[DFT-r2SCAN] amorphous InGaZnO4 of low density (4.75 g/cm³), In atom (bonded to 5 O; 2.64 Å from the defect) at interstitial H (charge +1; as a hydroxyl; nearest metals Zn at 2.3 Å, Zn at 2.4 Å, In at 2.6 Å, Zn at 2.7 Å and Ga at 2.9 Å) (remark: not checked against measurements; a learned potential made the glass; without the cell's charged background, about 0.2 eV higher per unit of positive charge; with the core hole its sign may differ): ΔEB(In 1s, initial state) with respect to the pristine-film In average = 0.21 eV, initial-state In 1s core-level binding energy shift relative to the same atom in the defect-free structure = 0.54 eV